Computed values

gaseous PH2(SiMe3) (name: (trimethylsilyl)phosphine) was studied in ωB97X-D3(BJ), where its Hirshfeld charge on the P atom equals -0.08 e, its Hirshfeld charge on each lone H on the central P equals 0.00 e and its Hirshfeld charge on the trimethylsilyl ligand equals 0.09 e.

gaseous P(CF3)⁺ (doublet, rearranged, cation of: (trifluoromethyl)phosphorus) was studied in ωB97X-D3(BJ), where its Hirshfeld charge on the P atom equals 0.59 e and its Hirshfeld spin population on the P atom equals 0.55.

Within ωB97X-D3(BJ), gaseous PO2H⁻ (doublet, anion of: hydridodioxophosphorus) is found to have a Hirshfeld charge on the P atom of 0.09 e, a Hirshfeld charge on each O atom of -0.51 e, a Hirshfeld charge on the H atom of -0.07 e, a Hirshfeld spin population on the P atom of 0.55, a Hirshfeld spin population on each O atom of 0.17 and a Hirshfeld spin population on the H atom of 0.11.

Within ωB97X-D3(BJ), gaseous POI2⁺ (singlet, cation of: diiodooxophosphorus) is found to have a Hirshfeld charge on the P atom of 0.47 e, a Hirshfeld charge on the O atom of -0.21 e and a Hirshfeld charge on each I atom of 0.37 e.

Within ωB97X-D3(BJ), gaseous PCl2(OEt)⁻ (doublet, anion of: dichloro(ethoxy)phosphine) is found to have a Hirshfeld charge on the P atom of 0.11 e, a Hirshfeld charge on each Cl atom of -0.46 e, a Hirshfeld charge on the ethoxo ligand of -0.20 e, a Hirshfeld spin population on the P atom of 0.74, a Hirshfeld spin population on each Cl atom of 0.08 and a Hirshfeld spin population on the ethoxo ligand of 0.10.

gaseous P(CF3)2⁺ (singlet, rearranged, cation of: bis(trifluoromethyl)phosphorus) was studied in ωB97X-D3(BJ), where its Hirshfeld charge on the P atom equals 0.42 e.

gaseous P(tBu)Cl2⁻ (doublet, anion of: (tert-butyl)dichlorophosphine) was studied in ωB97X-D3(BJ), where its Hirshfeld charge on the P atom equals 0.04 e, its Hirshfeld charge on the tert-butyl ligand equals -0.28 e, its least positive Hirshfeld charge on one Cl atom equals -0.39 e, its most positive Hirshfeld charge on one Cl atom equals -0.37 e, its Hirshfeld spin population on the P atom equals 0.68 and its Hirshfeld spin population on the tert-butyl ligand equals 0.09.

Within ωB97X-D3(BJ), gaseous P(OMe) (name: methoxophosphorus) is found to have a Hirshfeld charge on the P atom of 0.07 e, a Hirshfeld charge on the methoxo ligand of -0.07 e, a Hirshfeld spin population on the P atom of 1.73 and a Hirshfeld spin population on the methoxo ligand of 0.28.

gaseous PEt2 (name: diethylphosphorus) was studied in ωB97X-D3(BJ), where its Hirshfeld charge on the P atom equals 0.05 e, its Hirshfeld charge on each ethyl ligand equals -0.03 e, its Hirshfeld spin population on the P atom equals 0.83 and its Hirshfeld spin population on each ethyl ligand equals 0.09.

Within ωB97X-D3(BJ), gaseous PH2Cl (name: chlorophosphine) is found to have a Hirshfeld charge on the P atom of 0.12 e, a Hirshfeld charge on each H atom of 0.00 e and a Hirshfeld charge on the Cl atom of -0.12 e.

gaseous POI⁻ (doublet, anion of: iodooxophosphorus) was studied in ωB97X-D3(BJ), where its Hirshfeld charge on the P atom equals -0.08 e, its Hirshfeld charge on the O atom equals -0.45 e, its Hirshfeld charge on the I atom equals -0.47 e, its Hirshfeld spin population on the P atom equals 0.71, its Hirshfeld spin population on the O atom equals 0.24 and its Hirshfeld spin population on the I atom equals 0.06.

Within ωB97X-D3(BJ), gaseous PH2(iPr) (name: isopropylphosphine) is found to have a Hirshfeld charge on the P atom of 0.04 e, a Hirshfeld charge on each lone H on the central P of -0.01 e and a Hirshfeld charge on the isopropyl ligand of -0.01 e.

gaseous PO(OH)2⁻ (singlet, anion of: dihydroxooxophosphorus) was studied in ωB97X-D3(BJ), where its Hirshfeld charge on the P atom equals 0.05 e, its Hirshfeld charge on the lone O on the central P equals -0.56 e and its Hirshfeld charge on each hydroxo ligand equals -0.25 e.

Within ωB97X-D3(BJ), gaseous PMe3⁺ (doublet, cation of: trimethylphosphine) is found to have a Hirshfeld charge on the P atom of 0.48 e, a Hirshfeld charge on each methyl ligand of 0.17 e, a Hirshfeld spin population on the P atom of 0.72 and a Hirshfeld spin population on each methyl ligand of 0.09.

gaseous PH2(vinyl) (name: vinylphosphine) was studied in ωB97X-D3(BJ), where its Hirshfeld charge on the P atom equals 0.06 e, its Hirshfeld charge on each lone H on the central P equals -0.01 e and its Hirshfeld charge on the vinyl ligand equals -0.05 e.

Within ωB97X-D3(BJ), gaseous PF4⁻ (singlet, anion of: phosphorus tetrafluoride) is found to have a Hirshfeld charge on the P atom of 0.12 e, a least positive Hirshfeld charge on one F atom of -0.34 e and a most positive Hirshfeld charge on one F atom of -0.22 e.

Within ωB97X-D3(BJ), gaseous PH2Me (name: methylphosphine) is found to have a Hirshfeld charge on the P atom of 0.04 e, a Hirshfeld charge on each lone H on the central P of -0.01 e and a Hirshfeld charge on the methyl ligand of -0.02 e.

gaseous PBr3⁻ (doublet, anion of: phosphorus tribromide) was studied in ωB97X-D3(BJ), where its Hirshfeld charge on the P atom equals 0.04 e, its least positive Hirshfeld charge on one Br atom equals -0.43 e, its most positive Hirshfeld charge on one Br atom equals -0.17 e, its Hirshfeld spin population on the P atom equals 0.72 and its Hirshfeld spin population on each Br atom equals 0.09.

gaseous PHCl2⁻ (doublet, anion of: dichlorophosphine) was studied in ωB97X-D3(BJ), where its Hirshfeld charge on the P atom equals -0.04 e, its Hirshfeld charge on the H atom equals -0.03 e, its Hirshfeld charge on each Cl atom equals -0.47 e, its Hirshfeld spin population on the P atom equals 0.83, its Hirshfeld spin population on the H atom equals 0.03 and its Hirshfeld spin population on each Cl atom equals 0.07.

Within ωB97X-D3(BJ), gaseous PCl4⁺ (singlet, cation of: phosphorus tetrachloride) is found to have a Hirshfeld charge on the P atom of 0.41 e and a Hirshfeld charge on each Cl atom of 0.15 e.

Within ωB97X-D3(BJ), gaseous PCl2(NCO)⁻ (doublet, anion of: dichloro(isocyanato)phosphine) is found to have a Hirshfeld charge on the P atom of 0.14 e, a least positive Hirshfeld charge on one Cl atom of -0.47 e, a most positive Hirshfeld charge on one Cl atom of -0.38 e, a Hirshfeld charge on the isocyanato ligand of -0.29 e, a Hirshfeld spin population on the P atom of 0.74 and a lowest Hirshfeld spin population on one Cl atom of 0.04.

gaseous PH2(tBu)⁺ (doublet, cation of: (tert-butyl)phosphine) was studied in ωB97X-D3(BJ), where its Hirshfeld charge on the P atom equals 0.49 e, its Hirshfeld charge on each lone H on the central P equals 0.08 e, its Hirshfeld charge on the tert-butyl ligand equals 0.35 e, its Hirshfeld spin population on the P atom equals 0.78, its Hirshfeld spin population on each lone H on the central P equals 0.04 and its Hirshfeld spin population on the tert-butyl ligand equals 0.15.

Within ωB97X-D3(BJ), gaseous P(CF3)3⁺ (doublet, cation of: tris(trifluoromethyl)phosphine) is found to have a Hirshfeld charge on the P atom of 0.43 e, a Hirshfeld charge on each trifluoromethyl ligand of 0.19 e, a Hirshfeld spin population on the P atom of 0.76 and a Hirshfeld spin population on each trifluoromethyl ligand of 0.08.

Within ωB97X-D3(BJ), gaseous PH2F (name: fluorophosphine) is found to have a Hirshfeld charge on the P atom of 0.18 e, a Hirshfeld charge on each H atom of -0.01 e and a Hirshfeld charge on the F atom of -0.16 e.

gaseous PO(OH)⁻ (doublet, anion of: hydroxooxophosphorus) was studied in ωB97X-D3(BJ), where its Hirshfeld charge on the P atom equals -0.21 e, its Hirshfeld charge on the lone O on the central P equals -0.54 e, its Hirshfeld charge on the hydroxo ligand equals -0.25 e, its Hirshfeld spin population on the P atom equals 0.72, its Hirshfeld spin population on the lone O on the central P equals 0.20 and its Hirshfeld spin population on the hydroxo ligand equals 0.08.

gaseous PCl2(NHMe)⁺ (doublet, cation of: dichloro(methylamino)phosphine) was studied in ωB97X-D3(BJ), where its Hirshfeld charge on the P atom equals 0.45 e, its Hirshfeld charge on each Cl atom equals 0.13 e, its Hirshfeld charge on the methylamido ligand equals 0.30 e, its Hirshfeld spin population on the P atom equals 0.47, its Hirshfeld spin population on each Cl atom equals 0.14 and its Hirshfeld spin population on the methylamido ligand equals 0.28.

gaseous P(SiH3)⁺ (doublet, rearranged, cation of: (silyl)phosphorus) was studied in ωB97X-D3(BJ), where its Hirshfeld charge on the P atom equals 0.28 e and its Hirshfeld spin population on the P atom equals 0.70.

Within ωB97X-D3(BJ), gaseous PHMe⁺ (singlet, cation of: hydrido(methyl)phosphorus) is found to have a Hirshfeld charge on the P atom of 0.65 e, a Hirshfeld charge on the lone H on the central P of 0.07 e and a Hirshfeld charge on the methyl ligand of 0.28 e.

Within ωB97X-D3(BJ), gaseous PH(OMe)⁻ (singlet, anion of: hydrido(methoxo)phosphorus) is found to have a Hirshfeld charge on the P atom of -0.53 e, a Hirshfeld charge on the lone H on the central P of -0.10 e and a Hirshfeld charge on the methoxo ligand of -0.37 e.

gaseous PHCl⁻ (singlet, anion of: chlorohydridophosphorus) was studied in ωB97X-D3(BJ), where its Hirshfeld charge on the P atom equals -0.56 e, its Hirshfeld charge on the H atom equals -0.09 e and its Hirshfeld charge on the Cl atom equals -0.35 e.

gaseous PH2(OH)⁺ (doublet, cation of: hydroxyphosphine) was studied in ωB97X-D3(BJ), where its Hirshfeld charge on the P atom equals 0.64 e, its Hirshfeld charge on each lone H on the central P equals 0.10 e, its Hirshfeld charge on the hydroxo ligand equals 0.15 e, its Hirshfeld spin population on the P atom equals 0.71, its Hirshfeld spin population on each lone H on the central P equals 0.06 and its Hirshfeld spin population on the hydroxo ligand equals 0.18.

Within ωB97X-D3(BJ), gaseous PHMe⁻ (singlet, anion of: hydrido(methyl)phosphorus) is found to have a Hirshfeld charge on the P atom of -0.64 e, a Hirshfeld charge on the lone H on the central P of -0.10 e and a Hirshfeld charge on the methyl ligand of -0.26 e.